First-principles data

Crystal	Case	Theory	Remark	Result
Si monovacancy near the SiO2/Si(001) interface (model 3)	3.3 Å into Si from interface 2, 4-fold Si-coordinated site	HISS	one site in one model; a metastable level in HSE06; the defect moves or rebonds away from this site; a nearby site is lower; a lower state of another sort isn't counted; includes a wider rearrangement of the stack; the same calculation in HSE06 missed its lab check	transition level above valence band of Si (+1/0) 1.41 eV
interstitial H near the interface of Si3N4 on Si(001)	0.2 Å into the Si from interface 2, bonded to 1 N at charge +1, bonded to 1 Si at charge -1	HISS	one site in one model; a metastable level in HSE06; includes a wider rearrangement of the stack; the same calculation in HSE06 missed its lab check	transition level above valence band of Si (0/-1) 0.18 eV
O vacancy near the interface of HfO2/SiO2 on the Si(001) substrate	0.1 Å into the amorphous HfO2 from interface 2, the first interface of SiO2 with HfO2, at a site bonded to 2 Hf + 1 Si	HISS	one site in one model; one charge is only metastable; the glass itself may hold the carrier; the defect moves or rebonds away from this site; includes a wider rearrangement of the stack; not converged with the cell's size; a lower structure may be missing; the same calculation in HSE06 missed its lab check	transition level above valence band of Si (+2/+1) 2.33 eV
a Si vacancy near the interface of Si4O5N2 on Si(001)	1.8 Å into the Si from interface 2, at a site bonded to 4 Si	DFT-r2SCAN	one site in one model; one charge is only metastable; includes a wider rearrangement of the stack; the same calculation in HSE06 missed its lab check	transition level above valence band of Si (+2/0) -0.31 eV
O vacancy close to the Si(001)/HfO2 interface	depth 5.3 Å in a-HfO2 from interface 1, top Si(001) face/HfO2, site bound to 3 Hf	HISS	one site in one model; one charge is only metastable; the glass itself may hold the carrier; the same calculation in HSE06 missed its lab check	transition level above valence band of Si (+1/0) 1.92 eV
interstitial hydrogen near the Al2O3/Si(001) heterointerface	0.2 Å into the Si from interface 2, the lower (001) face of Si against Al2O3, bonded to 1 O at charge +1, bonded to 1 Si at charge -1	TASK	one site in one model; a metastable level in HSE06; the same calculation in HSE06 missed its lab check	transition level above valence band of Si (+1/0) 0.41 eV; transition level above valence band of Si (0/-1) 0.14 eV